Simulation summary

formula  symmetry  system  method  result
Mg2TaN3  C2/c  -  an independent-particle absorption spectrum (r2SCAN, shifted to HSE06's gap)  ion-clamped dielectric constant within the independent-particle approximation (IPA) 7.43; spread in the absorption edge across light polarizations 0.48 eV; calculated offset of the absorption edge above E$_g$ 1.14 eV
ZnSiAsP  I2$_1$2$_1$2$_1$  -  r2SCAN+rVV10 with independent particles and HSE06's gap  ion-clamped dielectric constant within the independent-particle approximation (IPA) 9.67; spread in the absorption edge across light polarizations 0.08 eV; maximum theoretical power conversion efficiency (PCE) of a solar absorber layer 500 nm thick 5.6 %; abs. coeff. (589 nm) 0.02 per μm
monoclinic GeP  -  -  r2SCAN+rVV10 with independent particles and G0W0's gap  ion-clamped dielectric constant within the independent-particle approximation (IPA) 11.22; spread in the absorption edge across light polarizations 0.26 eV; maximum theoretical power conversion efficiency (PCE) of a solar absorber layer 500 nm thick 20.6 %; abs. coeff. (1064 nm) 0.00 per μm
TiNbSbO$_6$  P-1  -  r2SCAN with independent particles and HSE06's gap  ion-clamped dielectric constant within the independent-particle approximation (IPA) 5.50; V-number 17.0; spread in the absorption edge across light polarizations 0.29 eV; abs. coeff. (589 nm) 0.00 per μm
GaTeCl  Pnnm  -  an independent-particle absorption spectrum (r2SCAN+D4, shifted to HSE06's gap)  ion-clamped dielectric constant within the independent-particle approximation (IPA) 5.77; spread in the absorption edge across light polarizations 0.21 eV; calculated offset of the absorption edge above E$_g$ 0.13 eV
Pd$_3$V$_2$S$_8$  Pbam  -  an independent-particle absorption spectrum (r2SCAN, shifted to HSE06's gap)  ion-clamped dielectric constant within the independent-particle approximation (IPA) 14.08; long-wavelength birefringence in the independent-particle approximation 0.227; index of refraction n(λ → ∞) at the independent-particle level 3.75; spread in the absorption edge across light polarizations 0.08 eV; calculated offset of the absorption edge above E$_g$ 0.11 eV
CsSnP  P3m1  gap: HSE06, wavelength: 589, thickness: 500  r2SCAN with independent particles and HSE06's gap  ion-clamped dielectric constant within the independent-particle approximation (IPA) 8.73
Sr$_3$ScSbSe$_3$  P4/mmm  -  r2SCAN+rVV10 with independent particles and HSE06's gap  ion-clamped dielectric constant within the independent-particle approximation (IPA) 9.93; spread in the absorption edge across light polarizations 1.36 eV; maximum theoretical power conversion efficiency (PCE) of a solar absorber layer 500 nm thick 15.2 %; abs. coeff. (589 nm) 15.16 per μm
CaBr$_2$O$_4$  C2/m  gap: HSE06, wavelength: 589, thickness: 500  r2SCAN with independent particles and HSE06's gap  ion-clamped dielectric constant within the independent-particle approximation (IPA) 3.98
WOCl4  I4  -  an independent-particle absorption spectrum (r2SCAN+D4, shifted to HSE06's gap)  ion-clamped dielectric constant within the independent-particle approximation (IPA) 4.72; long-wavelength birefringence in the independent-particle approximation 0.275; index of refraction n(λ → ∞) at the independent-particle level 2.17; calculated offset of the absorption edge above E$_g$ 0.13 eV
Ba2CaMoO6  Fm-3m  -  r2SCAN+rVV10 with independent particles and HSE06's gap  ion-clamped dielectric constant within the independent-particle approximation (IPA) 4.61; V-number 18.9; spread in the absorption edge across light polarizations 0.00 eV; maximum theoretical power conversion efficiency (PCE) of a solar absorber layer 500 nm thick 0.3 %; abs. coeff. (589 nm) 0.00 per μm
Cu3PSe4  Pmn21  -  an independent-particle absorption spectrum (r2SCAN+rVV10, shifted to HSE06's gap)  ion-clamped dielectric constant within the independent-particle approximation (IPA) 10.42; long-wavelength birefringence in the independent-particle approximation 0.053; index of refraction n(λ → ∞) at the independent-particle level 3.23; spread in the absorption edge across light polarizations 0.19 eV; calculated offset of the absorption edge above E$_g$ 0.07 eV
LiCa$_3$NbN$_4$  I4$_1$/a  -  r2SCAN with independent particles and HSE06's gap  ion-clamped dielectric constant within the independent-particle approximation (IPA) 5.03; V-number 11.9; spread in the absorption edge across light polarizations 0.25 eV; maximum theoretical power conversion efficiency (PCE) of a solar absorber layer 500 nm thick 3.8 %; abs. coeff. (589 nm) 0.00 per μm
NbI$_5$Cl$_6$  P-1  -  r2SCAN+rVV10 with independent particles and HSE06's gap  ion-clamped dielectric constant within the independent-particle approximation (IPA) 6.11; spread in the absorption edge across light polarizations 0.18 eV; maximum theoretical power conversion efficiency (PCE) of a solar absorber layer 500 nm thick 20.6 %; abs. coeff. (589 nm) 5.05 per μm
MgNiO3  R-3  gap: HSE06, wavelength: 589, thickness: 500  r2SCAN with independent particles and HSE06's gap  ion-clamped dielectric constant within the independent-particle approximation (IPA) 6.60
vacancy-ordered double perovskite Cs$_2$SnCl$_6$  Fm-3m  -  r2SCAN+rVV10 with independent particles and HSE06's gap  ion-clamped dielectric constant within the independent-particle approximation (IPA) 3.05; V-number 37.2; spread in the absorption edge across light polarizations 0.00 eV; maximum theoretical power conversion efficiency (PCE) of a solar absorber layer 500 nm thick 0.0 %; abs. coeff. (589 nm) 0.00 per μm
chalcopyrite AgAlS$_2$  I-42d  -  r2SCAN with independent particles and HSE06's gap  ion-clamped dielectric constant within the independent-particle approximation (IPA) 5.13; V-number 18.5; spread in the absorption edge across light polarizations 0.27 eV; maximum theoretical power conversion efficiency (PCE) of a solar absorber layer 500 nm thick 2.2 %; abs. coeff. (589 nm) 0.00 per μm
LuGaS$_2$  R3m  -  an independent-particle absorption spectrum (r2SCAN, shifted to HSE06's gap)  ion-clamped dielectric constant within the independent-particle approximation (IPA) 7.48; long-wavelength birefringence in the independent-particle approximation 0.122; index of refraction n(λ → ∞) at the independent-particle level 2.73; spread in the absorption edge across light polarizations 0.11 eV; calculated offset of the absorption edge above E$_g$ 1.27 eV
K$_2$Pd$_3$Te$_4$  R-3m  gap: HSE06, wavelength: 589, thickness: 500  r2SCAN+rVV10 with independent particles and HSE06's gap  ion-clamped dielectric constant within the independent-particle approximation (IPA) 9.32
K$_4$CaZnSe$_4$  I222  -  r2SCAN with independent particles and HSE06's gap  ion-clamped dielectric constant within the independent-particle approximation (IPA) 3.91; V-number 13.4; spread in the absorption edge across light polarizations 0.11 eV; maximum theoretical power conversion efficiency (PCE) of a solar absorber layer 500 nm thick 2.1 %; abs. coeff. (589 nm) 0.00 per μm
Ba$_3$CaMoO$_7$  P2/m  -  r2SCAN with independent particles and HSE06's gap  ion-clamped dielectric constant within the independent-particle approximation (IPA) 4.41; V-number 17.2; spread in the absorption edge across light polarizations 0.07 eV; maximum theoretical power conversion efficiency (PCE) of a solar absorber layer 500 nm thick 2.3 %; abs. coeff. (589 nm) 0.00 per μm
KSnAs  P6$_3$mc  -  r2SCAN+rVV10 with independent particles and r2SCAN+rVV10's gap  ion-clamped dielectric constant within the independent-particle approximation (IPA) 9.69; spread in the absorption edge across light polarizations 0.65 eV
hexagonal Li$_3$Sb  P6$_3$/mmc  -  r2SCAN with independent particles and r2SCAN's gap  ion-clamped dielectric constant within the independent-particle approximation (IPA) 7.61; spread in the absorption edge across light polarizations 0.21 eV
NaSbBr$_4$  Pnna  -  r2SCAN+rVV10 with independent particles and HSE06's gap  ion-clamped dielectric constant within the independent-particle approximation (IPA) 4.69; V-number 10.2; spread in the absorption edge across light polarizations 0.17 eV; abs. coeff. (589 nm) 0.00 per μm
cubic perovskite SrGeO$_3$  -  -  r2SCAN with independent particles and r2SCAN's gap  ion-clamped dielectric constant within the independent-particle approximation (IPA) 4.26; spread in the absorption edge across light polarizations 0.00 eV
GaO  Imm2  -  r2SCAN+rVV10 with independent particles and HSE06's gap  ion-clamped dielectric constant within the independent-particle approximation (IPA) 3.90; V-number 15.7; spread in the absorption edge across light polarizations 2.16 eV; maximum theoretical power conversion efficiency (PCE) of a solar absorber layer 500 nm thick 4.4 %; abs. coeff. (589 nm) 0.00 per μm
Ba$_2$MgMoN$_4$  P3$_1$21  -  r2SCAN with independent particles and HSE06's gap  ion-clamped dielectric constant within the independent-particle approximation (IPA) 5.45; V-number 14.4; spread in the absorption edge across light polarizations 0.12 eV; abs. coeff. (589 nm) 0.00 per μm
SrBr$_2$F  I4/mmm  -  r2SCAN+rVV10 with independent particles and HSE06's gap  ion-clamped dielectric constant within the independent-particle approximation (IPA) 2.91; V-number 28.0; spread in the absorption edge across light polarizations 0.20 eV; maximum theoretical power conversion efficiency (PCE) of a solar absorber layer 500 nm thick 0.3 %; abs. coeff. (589 nm) 0.00 per μm
Ge$_2$SiC$_3$  Cmc2$_1$  gap: HSE06, wavelength: 589, thickness: 500  r2SCAN with independent particles and HSE06's gap  ion-clamped dielectric constant within the independent-particle approximation (IPA) 6.86
GaAlSb$_2$  P3m1  gap: own, wavelength: 589, thickness: 500  r2SCAN with independent particles and r2SCAN's gap  ion-clamped dielectric constant within the independent-particle approximation (IPA) 12.38
CsGaSe$_2$-mC16  -  -  r2SCAN+rVV10 with independent particles and HSE06's gap  ion-clamped dielectric constant within the independent-particle approximation (IPA) 4.53; V-number 16.5; spread in the absorption edge across light polarizations 0.07 eV; maximum theoretical power conversion efficiency (PCE) of a solar absorber layer 500 nm thick 0.5 %; abs. coeff. (589 nm) 0.00 per μm
Ag$_3$TeS$_3$I  R3m  -  r2SCAN+rVV10 with independent particles and HSE06's gap  ion-clamped dielectric constant within the independent-particle approximation (IPA) 7.10; spread in the absorption edge across light polarizations 0.09 eV; maximum theoretical power conversion efficiency (PCE) of a solar absorber layer 500 nm thick 19.5 %; abs. coeff. (589 nm) 1.19 per μm